Nb2Co2GaBi (space group I-42d, no. 122) by MACE-MPA-0 (machine-learned potential) => elastic constant C44 68.59 GPa, Poisson's ratio (Voigt–Reuss–Hill average) 0.317, isotropic aggregate VP 5.380 km s⁻¹, speed of sound (shear waves, polycrystal) 2.786 km s⁻¹, θD from elastic constants 359.1 K
beta-tellurium(IV) oxide (space group Pbca, no. 61), P = 8 GPa by vdW-DF2 => average electron effective mass 0.55 m₀
Ta2CuCS2 (space group P3m1, no. 156) by HSE06 hybrid DFT => ΔEf -0.86 eV per atom
OsO2F4 (space group P6_1, no. 169), (0001) biaxial strain, ε = +0.5% by r2SCAN+D3(BJ) (remark: without LO-TO splitting) => highest phonon wavenumber at q = 0 (without LO–TO splitting) 1021 cm^-1